DFT results

| crystal | system | theory | result |
|---|---|---|---|
| gaseous RuCl2(CO)4⁺ | doublet, cation of: tetracarbonyldichlororuthenium | ωB97X-D3(BJ) | ZPE 1.021 eV |
| gaseous HfMeCl2 | name: dichloro(methyl)hafnium | ωB97X-D3(BJ) | ZPE 0.976 eV; min. harmonic vib. freq. 31 1/cm; highest normal-mode frequency (harmonic) 3115 1/cm |
| gaseous SnHCl3 | name: trichlorohydridotin | ωB97X-D3(BJ) | ZPE 0.296 eV; min. harmonic vib. freq. 111 1/cm; highest normal-mode frequency (harmonic) 2059 1/cm |
| gaseous CoOF⁻ | quartet, anion of: fluorooxocobalt | ωB97X-D3(BJ) | ZPE 0.109 eV |
| gaseous MnCpF | name: (cyclopentadienyl)fluoromanganese | ωB97X-D3(BJ) | ZPE 2.322 eV |
| gaseous AsO2Br⁺ | doublet, cation of: bromodioxoarsenic | ωB97X-D3(BJ) | ZPE 0.175 eV |
| gaseous SiMe3(SMe) | name: (methanethiolato)trimethylsilane | ωB97X-D3(BJ) | ZPE 4.118 eV |
| gaseous BMe3(NH3)⁺ | doublet, cation of: amminetrimethylboron | ωB97X-D3(BJ) | ZPE 4.166 eV |